r²SCAN gives the tantalum platinum carbide Ta₃Pt₄C (Cmcm, #63) (remark: the magnetic order is undecided) a net magnetization of 0.02 μB per atom.
r²SCAN gives SrMoSiO₆ (P1̄, #2) a net magnetization of 0.00 μB per atom.
r²SCAN predicts that Cr₂PoTe₂ (C2/c, #15) has a net magnetization of 1.22 μB per atom.
r²SCAN gives CuAgC (P-3m1) a net magnetization of 0.00 μB per atom.
r2SCAN+rVV10 predicts that the magnesium iron selenide MgFe₂Se₄ (P222, #16) has a net magnetization of 0.00 μB per atom.
r2SCAN+rVV10 gives Mn2Au2Te (C2/m) a net magnetization of 0.00 μB per atom.
r²SCAN gives LiCo6P4 (P-6m2) a net magnetization of 0.00 μB per atom.
r2SCAN+rVV10 gives Cr2RuS5 (C2/c) a net magnetization of 0.00 μB per atom.
r²SCAN gives TaVGe2 (Pm) a net magnetization of 0.00 μB per atom.
r²SCAN gives the strontium lanthanum copper nitride SrLaCuN₂ (I4mm, #107) a net magnetization of 0.00 μB per atom.
r2SCAN+rVV10 gives MgTe (F-43m) a net magnetization of 0.00 μB per atom.
r²SCAN predicts that FeRu3 (P-6m2) has a net magnetization of 0.00 μB per atom.
r²SCAN gives intermetallic CaZnSn₂ (R3m, #160) a net magnetization of 0.00 μB per atom.
r²SCAN gives SrZr2O5 (P63) a net magnetization of 0.00 μB per atom.
r2SCAN+rVV10 predicts that the bismuth rhodium ruthenium oxide BiRhRuO₆ (Pc, #7) (remark: the magnetic order is undecided) has a net magnetization of 0.08 μB per atom.
r2SCAN+rVV10 predicts that the yttrium indium selenide YInSe₂ (R3̄m, #166) has a net magnetization of 0.00 μB per atom.
r²SCAN predicts that the molybdenum iron beryllium boride Mo₆Fe₅BeB₆ (P2₁/m, #11) has a net magnetization of 0.15 μB per atom.
r2SCAN+U predicts that the cesium nickel cobalt oxide Cs₂NiCoO₄ (P1̄, #2) has a net magnetization of 0.00 μB per atom.
r²SCAN predicts that cryolite-type K₃DyF₆ (remark: 4f moments left out) has a net magnetization of 0.00 μB per atom.
r²SCAN gives the zinc gallium titanium oxide ZnGa₂TiO₆ (P1, #1) a net magnetization of 0.00 μB per atom.
r2SCAN+rVV10 gives the zirconium tin oxide ZrSn₂O₄ (P4/mmm, #123) a net magnetization of 0.00 μB per atom.
r²SCAN gives the bismuth gallium oxide BiGaO₄ (I4₁md, #109) a net magnetization of 0.00 μB per atom.
r²SCAN gives SmMo2Fe10 (Immm) (remark: 4f moments left out) a net magnetization of 1.79 μB per atom. When SmMo2Fe10 (ThMn12 type, I4/mmm) is measured, the saturation moment per atom is 1.17 μB (4.2 K).
r2SCANh gives triplite LiFe(SO₄)F a net magnetization of 0.00 μB per atom.
r²SCAN predicts that the nickel zirconium nitride NiZrN₂ (C2/m, #12) has a net magnetization of 0.00 μB per atom.
r2SCAN+rVV10 gives Ni2Cr2Se5 (P21/m) (remark: the magnetic order is undecided) a net magnetization of 0.54 μB per atom.
r²SCAN gives the bismuth gallium selenide Bi₃GaSe₆ (P2₁/m, #11) a net magnetization of 0.00 μB per atom.
r²SCAN predicts that the molybdenum silicide Mo₉Si (P4/n, #85) has a net magnetization of 0.00 μB per atom.
r²SCAN predicts that LiTi₂Fe₂Rh₄Sn₃ (I4/mmm, #139) (remark: the magnetic order is undecided) has a net magnetization of 0.00 μB per atom.
r²SCAN predicts that Al4GeC2 (C2/m) has a net magnetization of 0.00 μB per atom.
r2SCAN+rVV10 gives Ga₂Ge₃Bi₅ (P2₁/m, #11) a net magnetization of 0.00 μB per atom.
r²SCAN predicts that Hf22In13Ga7 (I4mm) has a net magnetization of 0.00 μB per atom.